First-principles data

According to r2SCAN meta-GGA, the (201) surface of vanadium hemicarbide (space group Pnma) has a surface energy of 3.16 J/m2.
At the HSE06 hybrid DFT level, Ga$_2$AuCuTe$_4$ (space group Pc) shows a formation energy of -0.37 eV/atom.
At the r2SCAN meta-GGA level, ordered Ta$_{0.5}$Nb$_{0.5}$B$_2$ (space group P6/mmm) shows a formation energy of -0.72 eV/atom.
At the r2SCAN meta-GGA level, NaCl-type protactinium carbide shows a formation energy of -0.57 eV/atom.
According to r2SCAN+rVV10, BeNH (space group P4/nmm) has a bulk modulus of 58 GPa.
At the r2SCAN meta-GGA level, BeSc2S4 (space group Fd-3m) shows a shear modulus of 48 GPa and a Young's modulus of 122 GPa.
At the the Bethe-Salpeter equation (on r2SCAN's bands) level, neodymium metaphosphate (space group C222$_1$) shows a binding energy of the lowest singlet exciton by the Bethe-Salpeter equation of 1.318 eV, a height of the lowest singlet exciton above the lowest triplet of 33.0 meV, a best-polarised oscillator strength of the first bright exciton of 0.8 per nm³, a total oscillator strength of the first bright exciton of 0.25 per nm³, a separation of the lowest singlet from the first that isn't dark of 235 meV and a height of the first bright exciton above the lowest singlet of 235 meV.
According to r2SCAN meta-GGA, Lu$_2$Pb$_4$O$_7$ (space group P2$_1$) has a volume of 18.7 Å³/atom.
At the a learned potential, Reuss's bound at 300 K, on a structure that the potential relaxed and DFT didn't level, SrIr2O4 (space group Pnma) shows a Reuss bulk modulus at 300 K by a learned potential of 197.0 GPa.
At the r2SCAN meta-GGA level, MgPdF6 (space group P312) shows a formation energy of -2.36 eV/atom.
At the r2SCAN meta-GGA level, GaMgLi$_2$ (space group R$\bar{3}$m) shows a shear modulus of 24 GPa and a Young's modulus of 58 GPa.
At the r2SCAN+U level, CrMgP$_2$O$_7$ (space group P$\bar{1}$) shows a bulk modulus of 118 GPa.
At the Boltzmann equation in PET-MAD, on a structure that the potential relaxed and DFT didn't level, ThSrAs$_2$ (space group R$\bar{3}$m) (temperature: 300, grain: 50) shows a share of the lattice thermal conductivity that is tunnelling between modes at 300 K by the Boltzmann equation in a learned potential of 0.82 %, a share of the heat-carrying phonons' scattering that is by four-phonon collisions at 300 K by the Boltzmann equation in a learned potential of 9.4 %, a free path beyond which half of the heat is carried at 300 K by the Boltzmann equation in a learned potential of 24.7 nm, a lattice thermal conductivity along a at 300 K by the Boltzmann equation in a learned potential of 5.60 W/(m K), a lattice thermal conductivity along b at 300 K by the Boltzmann equation in a learned potential of 5.60 W/(m K) and a lattice thermal conductivity along c at 300 K by the Boltzmann equation in a learned potential of 3.07 W/(m K).
According to r2SCAN meta-GGA, AuCuB$_2$Se$_4$ (space group I$\bar{4}$) has a volume of 18.0 Å³/atom.
According to r2SCAN meta-GGA, Sr$_2$C$_{12}$HF (space group P$\bar{6}$m2) has a volume of 10.8 Å³/atom.
At the r2SCAN meta-GGA level, the (101) surface of Ga$_6$Rh (space group Ccce) shows a surface energy of 0.72 J/m2.
At the HSE06 hybrid DFT level, ZnSiF6 (space group R-3) (temperature: 300) shows a lattice thermal conductivity along c at 300 K by the Boltzmann equation in HSE06 of 3.98 W/(m K).
At the r2SCAN meta-GGA level, CdMg$_5$S$_6$ (space group C2/m) shows a lattice thermal conductivity in its best direction at 300 K by the Boltzmann equation in r2SCAN of 4.84 W/(m K).
At the r2SCAN meta-GGA level, double perovskite RuErBa$_2$O$_6$ shows a formation energy of -2.79 eV/atom.
At the Boltzmann equation in r2SCAN+U level, molybdenum(III) fluoride (space group P6$_3$22) (temperature: 300) shows a mean width of the phonons, as a share of their frequency, in r2SCAN+U at 300 K of 2.0 % and a share of the lattice thermal conductivity that is tunnelling between modes at 300 K by the Boltzmann equation in r2SCAN+U of 3.12 %.
At the r2SCAN meta-GGA level, InGeS (space group P-3m1) shows an electronic permittivity by r2SCAN of 8.37.
At the r2SCAN meta-GGA level, AlRuSc$_2$ (space group Fm$\bar{3}$m) shows a formation energy of -0.56 eV/atom.
According to r2SCAN meta-GGA, Al$_4$PtSrGe$_2$ (space group P4/mmm) has a calculated band gap of 0.00 eV.
At the r2SCAN meta-GGA level, the (110) surface of Au$_6$Y$_2$Li (space group I4/mmm) shows a surface energy of 0.82 J/m2.
According to r2SCAN meta-GGA, aluminum monophosphide (space group P4$_2$/mnm) has a net magnetic moment of 0.00 μB/atom.
According to r2SCAN meta-GGA, NbGe (space group Pnma) has a formation energy of -0.27 eV/atom.
At the r2SCAN meta-GGA level, Sc$_5$PS$_4$ (space group I4/m) shows a net magnetic moment of 0.00 μB/atom.
According to DFT (PBEsol), Be$_2$Nb$_2$ZrGe$_2$ (space group Immm) has a density of 7.19 g/cm³, an energy above competing phases of 20 meV/atom and a states at Fermi level of 0.25 per eV per atom.
According to r2SCAN+rVV10, Cu$_2$KSe$_2$ (space group I4/mmm) has a bulk modulus of 42 GPa.
At the r2SCAN meta-GGA level, LuRbF$_4$ (space group P2$_1$/m) shows a net magnetic moment of 0.00 μB/atom.
According to r2SCAN meta-GGA, Ga2Al2SnO8 (space group C2/m) has a bulk modulus of 168 GPa.
According to r2SCAN meta-GGA, Ca3N2 (space group R-3c) has a bulk modulus of 77 GPa.